Computed values

missing O atom near the interface of amorphous Y<sub>2</sub>O<sub>3</sub> with amorphous SiO<sub>2</sub>, distance to interface 1 = 0.2 Å, in a-SiO<sub>2</sub>, nearest neighbors 2 × Si, 1 × Y / TASK (remark: one site in one model; a metastable level in HSE06; not converged with the cell's size; the same calculation in HSE06 missed its lab check) / transition level above valence band of amorphous Y2O3 (+2/+1) 1.52 eV